Computed values

When a surface Hf atom (bonded to 4 O and 2 F, and to F of the adsorbate; 3.4 Å below the adsorbate-free surface's top heavy atom) beside intact adsorbed WF6 on amorphous HfO2 with 6.7 F per nm² (coverage 0.84 per nm²) is calculated with PBEsol ΔSCF on r2SCAN+rVV10 geometries (remark: its lab check passed, but had no case like this; one small patch, and a learned potential made the glass; the surface is metastable, as it has a lower form; a bond of the surface opens; less sure for a transition metal in a compound), the Hf 4f7/2 core-level shift with respect to the substrate line is 0.84 eV.